At the mBEEF level, cadmium diarsenide (CdAs2) (space group I4122, no. 98) (-1% equibiaxial strain in (110)) shows a mean atomic volume of 25.3 A^3/atom.

At the HSE06 level, Nb3W2Mo3 (space group Immm) (-2% biaxial strain in the (001) plane) shows a mean atomic volume of 15.9 A^3/atom.

At the PBEsol level, Pb4Sn4SeTe7 (space group R3m, no. 160) (P = 6 GPa) shows a mean atomic volume of 28.5 A^3/atom.

According to SevenNet-l3i5 (machine-learned potential), HfZrTi2Si8 (space group Pm) (+0.8% biaxial strain in the (100) plane) has a mean atomic volume of 15.6 A^3/atom.

According to r2SCAN, Al7PSb6 (space group I-4m2) has a mean atomic volume of 28.1 A^3/atom.

According to r²SCANh, Ba2Se3 (space group P-1, no. 2) has a mean atomic volume of 34.2 A^3/atom.

At the PET-OMAD-S (machine-learned potential) level, Pb4SSeTe2 (space group Fmmm, no. 69) shows a mean atomic volume of 30.2 A^3/atom.

According to r2SCAN, μ-Nb6Co7 (space group R-3m, no. 166) has a mean atomic volume of 13.9 A^3/atom.